{"formula": "NaP3O8", "sg": "C2/m", "xc": "DFT-r2SCAN", "energy of formation [eV/atom]": -2.3}
{"formula": "alpha-lithium nitride", "case": "+1.2% biaxial strain in the (0001) plane", "xc": "TASK", "hole mass (harmonic mean over directions) [m_e]": 1.497}
{"formula": "Ca2PdIrIn", "sg": "Pmmm", "xc": "DFT-PBEsol", "remark": "doubtful: the average over energy may be far from the value at the Fermi level itself, and can even change the other way", "density of states within about 0.4 eV of the Fermi level [states/eV per atom]": 0.466}
{"formula": "Nb3W2", "sg": "C2/m", "xc": "DFT-HSE06", "energy of formation [eV/atom]": 0.0}
{"formula": "Cu7Si2", "sg": "P-3m1", "xc": "WC", "density of states within about 0.2 eV of the Fermi level [states/eV per atom]": 0.238}
{"formula": "NiBi2O6", "sg": "P4_2/mnm", "case": "no spin", "xc": "DFT-r2SCAN", "lattice constant a [Å]": 4.857, "lattice constant c [Å]": 9.672, "density [g/cm³]": 8.336, "mean distance to the nearest neighbour [Å]": 1.987}
{"formula": "Au4Cu3In", "sg": "I4/mmm", "case": "+2.4% uniaxial strain along [100]", "xc": "DFT-r2SCAN", "remark": "doubtful", "energy relative to the unstrained cell [meV/atom]": -0.140}
{"formula": "Ag3POS3", "sg": "Cm", "xc": "MACE-MPA-0 (machine-learned potential)", "remark": "without LO-TO splitting", "top optical phonon [cm-1]": 1007}
{"formula": "Ta3HfO8", "sg": "I4/mmm", "xc": "DFT-HSE06", "remark": "doubtful: the cell's symmetry or starting geometry may have kept it from a lower structure", "energy of formation [eV/atom]": -2.6}
{"formula": "WAu4", "sg": "I4/m", "case": "+2% uniaxial strain along [100], other dimensions held", "xc": "DFT-r2SCAN", "density of states within about 0.2 eV of the Fermi level [states/eV per atom]": 0.929, "energy relative to the unstrained cell [meV/atom]": 4.575, "uniaxial stress, positive in tension [GPa]": 4.195}
{"formula": "plutonium monosulfide", "sg": "Pm-3m", "xc": "DFT (LDA)", "net moment [μB/atom]": 2.8}
{"formula": "CsIF2", "sg": "P6_3/mmc", "xc": "BLYP", "hole mass (harmonic mean over directions) [m_e]": 2.300, "shear modulus (Hill average) [GPa]": 2.71, "Young's modulus (Hill average) [GPa]": 7.59, "elastic constant C11 [GPa]": 16.92, "elastic constant C12 [GPa]": 8.98}
{"formula": "Ga3B3As4Bi2", "sg": "P3m1", "case": "+4.5% uniaxial strain along [11-20], other dimensions held", "xc": "DFT-PBEsol", "energy relative to the unstrained cell [meV/atom]": 17.41, "uniaxial stress, positive in tension [GPa]": 5.886}
{"formula": "TiCo4Al3", "sg": "I4/mmm", "xc": "PBEsol+DMFT", "largest lasting moment of a d shell in the paramagnet [μB]": 0.238, "largest instantaneous moment of a d shell [μB]": 1.581, "mass enhancement of the quasiparticles": 1.477}
{"formula": "C12H14N4O2", "sg": "P2_1/c", "xc": "rVV10", "calculated band gap [eV]": 3.0}
{"formula": "RbZnBi", "sg": "P4/nmm", "xc": "DFT-PBEsol", "lowest optical phonon at the zone centre (negative if imaginary) [cm⁻¹]": 26.83}
{"formula": "Mg6SSeTe4", "sg": "P3m1", "case": "+3.38% shear strain between [0001] and [11-20]", "xc": "PBEsol+D3", "mean electron mass [m_e]": 0.22}
{"formula": "Be2Hg2ZnTe5", "sg": "I-4m2", "xc": "MACE-MPA-0 (machine-learned potential)", "elastic constant C44 [GPa]": 23.30, "Poisson's ratio (Hill average)": 0.320, "longitudinal speed of sound in a polycrystal [km/s]": 3.376, "transverse speed of sound in a polycrystal [km/s]": 1.739, "elastic Debye temperature [K]": 187.9}
{"formula": "tarbuttite (HZn2PO5)", "xc": "DFT-r2SCAN", "hole mass (harmonic mean over directions) [m_e]": 3.056}
{"formula": "cupric chloride", "case": "ultrathin sheet, +2.4% uniaxial strain in its plane, at right angles to a shortest lattice vector", "xc": "DFT (LDA)", "calculated band gap [eV]": 0.0}
{"formula": "Sn3Ge6Si5", "sg": "R3m", "xc": "revTPSS", "remark": "doubtful: it includes the strain energy of another functional's geometry", "energy of formation [eV/atom]": 0.1}
{"formula": "Zn2NiO3", "sg": "P-3m1", "xc": "rigid-ion Morse (force field)", "shear modulus (Hill average) [GPa]": 114.5, "Young's modulus (Hill average) [GPa]": 286.4, "elastic constant C11 [GPa]": 347.8, "elastic constant C12 [GPa]": 116.4, "elastic constant C13 [GPa]": 110.8, "elastic constant C33 [GPa]": 353.4}
{"formula": "Mg7S5SeTe", "sg": "R3m", "xc": "MACE-MPA-0 (machine-learned potential)", "remark": "without LO-TO splitting", "top optical phonon [cm-1]": 360}
{"formula": "C2H6Se6", "sg": "P2_1/c", "case": "at 2 GPa", "xc": "r2SCAN+rVV10", "calculated smallest direct gap [eV]": 0.227}